{"compound": "monoclinic AgVAsO6", "space_group": "C2/c", "method": "r²SCAN", "B/G": 2.20, "P-wave velocity VP [km s⁻¹]": 5.68, "shear-wave speed cs [km s⁻¹]": 3.03, "average speed of sound [km s⁻¹]": 3.38, "Debye temperature [K]": 450, "minimum phonon thermal conductivity [W/(m K)]": 1.3}
{"compound": "monoclinic Sr3Zn3Ga", "space_group": "C2/m", "method": "r²SCAN", "remark": "metallic, and in good metals electrons carry most of the heat", "B/G": 1.82, "P-wave velocity VP [km s⁻¹]": 3.47, "shear-wave speed cs [km s⁻¹]": 1.95, "average speed of sound [km s⁻¹]": 2.17, "Debye temperature [K]": 213, "minimum phonon thermal conductivity [W/(m K)]": 0.45}
{"compound": "triclinic C14H10N2O", "space_group": "P-1", "method": "r2SCAN+rVV10", "B/G": 2.74, "P-wave velocity VP [km s⁻¹]": 3.75, "shear-wave speed cs [km s⁻¹]": 1.86, "average speed of sound [km s⁻¹]": 2.08, "Debye temperature [K]": 293, "minimum phonon thermal conductivity [W/(m K)]": 0.93}
{"compound": "tetragonal Zr8C4O", "space_group": "P-4m2", "method": "r²SCAN", "remark": "metallic, and in good metals electrons carry most of the heat", "B/G": 1.58, "P-wave velocity VP [km s⁻¹]": 6.95, "shear-wave speed cs [km s⁻¹]": 4.07, "average speed of sound [km s⁻¹]": 4.51, "Debye temperature [K]": 535, "minimum phonon thermal conductivity [W/(m K)]": 1.3}
{"compound": "tetragonal MgZr3Zn4", "space_group": "I4/mmm", "method": "r²SCAN", "remark": "metallic, and in good metals electrons carry most of the heat", "B/G": 2.11, "P-wave velocity VP [km s⁻¹]": 5.03, "shear-wave speed cs [km s⁻¹]": 2.71, "average speed of sound [km s⁻¹]": 3.03, "Debye temperature [K]": 345, "minimum phonon thermal conductivity [W/(m K)]": 0.85}
{"compound": "tetragonal LaPd6Al", "space_group": "P4/mmm", "method": "r²SCAN", "remark": "metallic, and in good metals electrons carry most of the heat", "B/G": 3.49, "P-wave velocity VP [km s⁻¹]": 4.36, "shear-wave speed cs [km s⁻¹]": 1.98, "average speed of sound [km s⁻¹]": 2.24, "Debye temperature [K]": 261, "minimum phonon thermal conductivity [W/(m K)]": 0.71}
{"compound": "monoclinic Y6AsP2Se3", "space_group": "C2/m", "method": "r²SCAN", "remark": "metallic, and in good metals electrons carry most of the heat", "B/G": 1.51, "P-wave velocity VP [km s⁻¹]": 5.46, "shear-wave speed cs [km s⁻¹]": 3.24, "average speed of sound [km s⁻¹]": 3.58, "Debye temperature [K]": 371, "minimum phonon thermal conductivity [W/(m K)]": 0.80}
{"compound": "tetragonal Mg2CrIr5B2", "space_group": "P4/mbm", "method": "r²SCAN", "remark": "metallic, and in good metals electrons carry most of the heat", "B/G": 1.97, "P-wave velocity VP [km s⁻¹]": 5.29, "shear-wave speed cs [km s⁻¹]": 2.91, "average speed of sound [km s⁻¹]": 3.24, "Debye temperature [K]": 411, "minimum phonon thermal conductivity [W/(m K)]": 1.1}